At the r2SCAN meta-GGA level, orthorhombic Li4CrN3 in Cmce shows a net magnetic moment μ of 0.00 μ_B/atom.